DFT results

Within r2SCAN+SOC, a neutral vacancy on the platinum sublattice (site 2 of 4) in SrPt<sub>4</sub>ZnSb in P-1 (42-atom simulation cell) is found to have a density of states within about 0.4 eV of the Fermi level of 0.352 states/eV per atom.
A neutral molybdenum-on-tellurium antisite defect (site 2 of 4) in TaMo<sub>3</sub>S<sub>4</sub>Te<sub>4</sub> in Pm (24-atom simulation cell) was studied in rVV10, where its density of states within about 0.4 eV of the Fermi level equals 0.224 states/eV per atom.
Lead at the magnesium position in Mg<sub>2</sub>Pd<sub>3</sub>Sn<sub>3</sub> in P6<sub>3</sub>/mcm (1 in every 8 substituted) was studied in AM05, where its density of states within about 0.4 eV of the Fermi level equals 0.354 states/eV per atom.
A neutral titanium-on-aluminum antisite defect in Ti<sub>2</sub>TaRu<sub>4</sub>Al in R3m (32-atom simulation cell) was studied in GAM, where its density of states within about 0.4 eV of the Fermi level equals 0.225 states/eV per atom.